Calculated properties

compound; space group; case; method; remark; result; measured
monoclinic Ge₂Si₃; C2/m; Bi_Ge defect (next to 4 Ge), site fraction 1/12; PBE+rVV10L; doubtful: it includes the strain energy of another functional's geometry; substitution energy E_sub 1.48 eV; -
orthorhombic Ag₂Cd; Immm; (010)-oriented surface, 8.3 Å thick film; optB88-vdW; -; electron work function 4.07 eV; -
WMo3S5Se3; Pm; -; PBE+D3(BJ); -; "a-axis lattice constant 5.530 angstrom; b 3.198 angstrom; c 12.39 angstrom"; -
rock-salt PbTe; Fm-3m; (110) surface, 4.6 Å film; revPBE; -; E_vac − E_CBM 3.47 eV; PbTe (Fm-3m): electron affinity 4.6 eV
hexagonal SiPb; P6₃mc; (101̄0)-oriented surface, 15.3 Å thick film; GGA-PBE; -; D(E) averaged from about 0.2 eV below to about 0.2 eV above E_F 0.109 states/eV per atom; -
chalcopyrite CuGaS₂; -; (110)-oriented surface, 7.5 Å thick film; r²SCAN; -; "average distance from each atom to its closest neighbor 2.231 angstrom; slab thickness between the outermost nuclei 6.291 angstrom; minimum distance between any two atoms 2.169 angstrom"; -
orthorhombic CdS; Imm2; As_S defect, 12.5% As doping, +0.75% biaxial strain in the (110) plane; GGA-PBEsol; -; "a-axis lattice constant 4.130 angstrom; b 4.155 angstrom; c 5.877 angstrom; ⟨d_NN⟩ (dopant site, 4-fold coordination) 2.569 angstrom; relative change in volume per atom 0.858 %"; -
orthorhombic PdPtS₂; Pmmm; P_S defect (next to 1 Pd and 3 Pt), with 8.33% phosphorus; GGA-PBE; -; calculated E_gap (HOMO-LUMO) 0.000 eV; -
α-Co; -; (0001)-oriented surface, 8.0 Å thick film; LDA (VWN); doubtful: it includes the strain energy of another functional's geometry; specific surface energy 2.72 J/m2; Co (β (HCP), P63/mmc): mean surface energy 2.1 J/m²
trigonal Sn₄SSe₇; P3m1; I_Se defect (site 5 of 7), site fraction 1/21; PBE+D3(BJ); doubtful; "cell spin magnetic moment 0.258 Bohr magnetons; maximum local spin moment 0.018 Bohr magnetons"; -
orthorhombic Hf₂CSi; Pmn2₁; (100)-oriented surface, 9.6 Å thick film; GGA-PBE; doubtful: it includes the strain energy of another functional's geometry; specific surface energy 1.91 J/m2; -
orthorhombic TiPtSi; Pnma; neutral V_Si defect, simulation box of 24 atoms; GGA-PBE; -; calculated E_gap (HOMO-LUMO) 0.000 eV; -